Calculated properties

With DFT-PBEsol, we obtain for rhombohedral Mn₂Fe₃Pt₃ (space group R3m, No. 160) (under 6 GPa pressure) (remark: doubtful: the run may have ended in a false, metastable or unconverged electronic or spin state) a volume of 13.1 Å³/atom.
Calculations on tetragonal AgGa₂PSe₂ (space group I4̄m2, No. 119) with sX-LDA yield a calculated band gap of 1.09 eV.
Calculations on monoclinic Na₄IrS₄ (space group C2/m, No. 12) with vdW-DF-cx (remark: not the ground state) yield a density of states within about 0.2 eV of the Fermi level of 1.251 states/eV per atom and a largest spin moment on one atom of 0.000 μB.
With r2SCAN+D3(BJ), we obtain for triclinic C₆H₄F₄Br₂Bi₂ (space group P1̄, No. 2) a calculated band gap of 0.91 eV.
With SevenNet-0 (machine-learned potential), we obtain for trigonal Be₃Zn₃Se₄Te₂ (space group P3m1, No. 156) (remark: without LO-TO splitting) a highest zone-center phonon frequency of 510 cm-1.
Calculations on ZrAgGe2 (space group P4/nmm) with PET-MAD-S 1.6 (machine-learned potential) yield an elastic constant C44 of 52.28 GPa, a Poisson's ratio (Hill average) of 0.290, a longitudinal speed of sound in a polycrystal of 4.895 km/s, a transverse speed of sound in a polycrystal of 2.660 km/s and an elastic Debye temperature of 336.6 K.
With PET-OMAD-S (machine-learned potential), we obtain for orthorhombic MgY₂Ag (space group Ima2, No. 46) (remark: doubtful: it relaxed to a cell whose proportions differ from the given one's by over 8%) a bulk modulus of 50 GPa.
Calculations on rhombohedral Pb₃CdTe₄ (space group R3̄m, No. 166) with GFN1-xTB (tight binding) yield a lowest optical phonon at the zone centre (negative if imaginary) of 54.55 cm⁻¹.
With PET-MAD-S 1.6 (machine-learned potential), we obtain for tetragonal Ba₂HfSe₄ (space group I4/mmm, No. 139) a shear modulus (Hill average) of 25.45 GPa, a Young's modulus (Hill average) of 64.99 GPa, an elastic constant C11 of 99.67 GPa, an elastic constant C12 of 18.48 GPa, an elastic constant C13 of 26.59 GPa and an elastic constant C33 of 93.81 GPa.
Calculations on monoclinic ordered Al₀.₅Ga₀.₅Te (space group Cm, No. 8) with TM yield a hole mass (harmonic mean over directions) of 0.336 m_e.
With DFT-HSE06, we obtain for tetragonal K₂SeF₂Cl₄ (space group I4/mmm, No. 139) a calculated smallest direct gap of 3.737 eV and a hole mass (harmonic mean over directions) of 1.630 m_e.
With DFT (LDA), we obtain for NbPt4Se8Te2 (space group P3m1) a calculated band gap of 0.00 eV.
Calculations on ScInO3 (space group P2/m) with BLYP yield a mean electron effective mass of 0.56 m_e.
Calculations on La4BiTe3 (space group Cmmm) with HSE12s yield a calculated band gap of 0.00 eV.
Calculations on rhombohedral ordered BeZnS₀.₅Te₁.₅ (space group R3m, No. 160) with DFT-r2SCAN yield a hole mass (harmonic mean over directions) of 0.324 m_e, a shear modulus (Hill average) of 34.73 GPa, a Young's modulus (Hill average) of 87.20 GPa, an elastic constant C11 of 109.7 GPa and an elastic constant C12 of 34.29 GPa.
With PET-OMat-S (machine-learned potential), we obtain for VNiPd (space group Pmmn) a lowest optical phonon at the zone centre (negative if imaginary) of 76.34 cm⁻¹.